DFT results

## CNH(ads) on RuAl(110) with Al/Ru termination
r2SCAN+rVV10//rev-vdW-DF2 results
remark: the same calculation in rev-vdW-DF2 missed its lab check; the slab's lower magnetic state isn't used
formation energy w.r.t. CH4(g) + NH3(g) + H2(g): 1.41 eV

## α-quartz silica, sulfur-vacancy pair (SO–VO), charge -1, spin 1/2, about C1 symmetry, nucleus: O with 2 Si at 1.60 to 1.62 Å, 3.17 Å from the atom with the most spin
HSE06 results
remark: a lower, rearranged state exists
a_iso(¹⁷O): -20.1 MHz
¹⁷O anisotropic HFCC A_aniso (A∥ = A_iso + 2A_aniso): -1.53 MHz
electric quadrupole interaction constant eQV_zz/h of O-17: -5.58 MHz
asymmetry parameter of the electric-field-gradient (EFG) tensor: 0.13
spin density integrated over the atom's Voronoi cell: 0.032 electrons
s-projected spin magnetization within the atom's PAW sphere: 0.002 electrons

## bilayer of boron phosphide on WSSe (S-W-Se from the bottom) sliding from AbA Bc to AbA Ca stacking, registry given bottom first, anions in caps, strained to a shared lattice constant a
rev-vdW-DF2 results
remark: not checked against measurements
lattice parameter: 3.221 angstrom

## one arsenic atom incorporated on the silicon sublattice of CoSi2 at 3.8 Å below the Co/Si-terminated (110) face
rev-vdW-DF2 results
height of As relative to the top atomic plane of the clean surface: -3.80 angstrom
Δr(As) relative to the lattice site: 0.01 angstrom
r(As–nearest Co): 2.29 angstrom
r(As–nearest Si): 2.72 angstrom
QTAIM charge of As: -0.10 e
greatest distance moved by a host atom: 0.09 angstrom

## amorphous 2:1:1 indium-gallium-zinc oxide, O atom (neighbours Ga at 1.82 Å (which has 4 O), In at 2.10 Å (5 O), In at 2.17 Å (6 O)), quenched sample no. 5, free of defects, convolved with a 1 eV broadening function, energies calibrated on the observed peak of ZnO
r2SCAN with a full core hole results
remark: such values missed their lab check; a learned potential made the glass
O K-edge XANES onset energy at σ = 0.25 Mb: 532.01 eV
O K-edge XAS centroid (528–548 eV): 538.18 eV
1st peak energy in O K-XANES (of 2 peaks): 534.1 eV
energy of the 2nd of 2 maxima in the oxygen K-edge X-ray absorption spectrum: 539.4 eV

## diamond cubic silicon (Fd-3m, cubic), gold-germanium pair (AuSi–GeSi), charge +1, spin 1, about Cs symmetry, nucleus: Si with 4 Si at 2.35 to 2.36 Å, 5.87 Å from the atom with the most spin
HSE06 results
remark: the ground state is unsure; the isotropic part lacks core polarization
smallest-magnitude principal value of the ²⁹Si hyperfine tensor: -4.80 MHz
median-magnitude eigenvalue of A(²⁹Si): -5.04 MHz
largest-magnitude principal value of the ²⁹Si hyperfine tensor: -10.6 MHz

## Ga vacancy near the interface of Si3N4 on polar Al0.25Ga0.75N, depth 3.9 Å in Al0.25Ga0.75N, interface 2 = N-polar (000-1) Al0.25Ga0.75N meeting Si3N4, 4 N nearest neighbours
HISS results
remark: one site in one model; a nearby site is lower; a lower state of another sort isn't counted; the defect moves or rebonds away from this site; the same calculation in HSE06 missed its lab check
Et − Ev (-1/-2), Al0.25Ga0.75N: 2.41 eV

## hydroxylated α-Al2O3 substrate, (0001) face, bridging OH site density 15.3 nm⁻², reaction O-SiMe3* + WF6 → O-WF5* + SiMe3F (inhibitor's displacement; following O-H* + SiMe3(NMe2) → O-SiMe3* + HNMe2; the grafted Si is bonded to one O of the surface), slab model with a 1.37 nm² lateral cell
r2SCAN+rVV10 results
remark: not checked against measurements
E_ads before reaction (negative = bound): -0.44 eV
reaction energy ΔE, separated reactants → separated products, at the most favorable site found: -1.03 eV

## gas-phase proton-transfer reaction Ta(CH3O)2(OH)3 + H2O → Ta(CH3O)(OH)4 + CH3OH
ωB97M-V//ωB97X-D3(BJ) results
remark: this method missed its lab check on activation energies; the saddle lies below the separated products
enthalpic barrier at 298 K from infinitely separated reactants along the singlet reaction path: -11.5 kJ mol⁻¹

## Al0.25Ga0.75N/GaN(0001) with the Al0.25Ga0.75N coherently strained to the substrate, N atom (bonded to 1 Al at 1.89 Å and 3 Ga at 1.93 to 1.98 Å; 3.2 Å from the defect's centre; 1.0 Å into the Al0.25Ga0.75N from the interface at the Ga face (0001) of GaN) at an N vacancy (charge -1; 1.0 Å into the Al0.25Ga0.75N from the interface at the Ga face (0001) of GaN) in a stack
PBEsol ΔSCF on HSE06 geometries results
remark: atoms' shifts narrowly missed their lab check; one small model of the interface; the alloy is an ordered stand-in
ΔEB(N 1s) relative to the same atom in the defect-free system: -0.60 eV
N 1s chemical shift due to initial-state effects, relative to the same atom in the defect-free system: -0.47 eV
final-state contribution to the N 1s core-level shift relative to the same atom without the defect: -0.13 eV

## gallium nitride (P6_3mc, hexagonal), interstitial Be at the threading mixed (a+c) dislocation, Burgers vector b = 1/3⟨11-23⟩, ξ ∥ [0001], glide plane (1-100), most stable core structure found, defect spacing of 10.4 Å along the dislocation line
dielectric-dependent r2SCAN hybrid on r2SCAN geometries results
remark: the same calculation in r2SCAN missed its lab check in Si; may not be converged with the cell's size
defect–dislocation binding energy for q = +2, positive for attraction: 3.90 eV

## O_i near the a-HfO2/a-InGaZnO4 interface, 4.5 Å from interface 2 in a-InGaZnO4, bonded to 2 O for q = +2 and to 1 In + 2 Zn for q = -2
HSE06 results
remark: one site in one model; not converged with the cell's size; its depth differs with its charge; this method missed its lab check
effective correlation energy U_eff at charge state 0: 0.43 eV

## tungsten carbide (P-6m2, hexagonal), tin diffusion via vacancies, substitutional on the W site, paired with V_W
PBEsol on r2SCAN geometries results
remark: the same calculation in r2SCAN missed its lab check
Q at fixed vacancy concentration: 3.35 eV

## amorphous 2:1:2 indium-gallium-zinc oxide, O atom (bonded to 1 In, 1 Ga and 2 Zn; 2.61 Å from the defect) at an O vacancy holding one H (charge -1; as H on metal; the missing O was bonded to 2 In and 2 Zn; nearest metals In at 2.0 Å, Zn at 2.0 Å, In at 2.1 Å, Zn at 2.3 Å and Ga at 3.4 Å)
LAK on r2SCAN geometries results
remark: such values missed their lab check; a learned potential made the glass; it may ionize in a larger cell; metals trap two of the electrons, and in HSE06 such forms are almost never as stable as charge +1
¹⁷O C_Q: -2.80 MHz

## NO on a C54 TiSi2(131) surface terminated by both Si and Ti atoms (indexed with a < b < c)
optB88-vdW//rev-vdW-DF2 results
remark: the same calculation in rev-vdW-DF2 missed its lab check
Ead (negative = bound): -3.78 eV
formation energy w.r.t. NH3(g) + H2O(g) + H2(g): 0.32 eV

## amorphous In-Zn-O with In:Zn = 2:1, O atom (bonded to 4 In; 3.10 Å from the defect) at interstitial H (charge +1; as a hydroxyl; nearest metals Zn at 2.4 Å, In at 2.5 Å, Zn at 2.5 Å, In at 2.9 Å and Zn at 3.1 Å)
r²SCAN results
remark: such values missed their lab check; a learned potential made the glass
¹⁷O C_Q: -1.16 MHz
EFG tensor asymmetry: 0.84